Calculated properties

| formula | system | method | surface energy relative to the bulk and H2 molecules [J/m²] |
|---|---|---|---|
| zinc-blende SiGe | (110)-oriented surface, H-capped slab of thickness 4.0 Å | PET-MAD-S 1.6 (machine-learned potential) | 0.310 |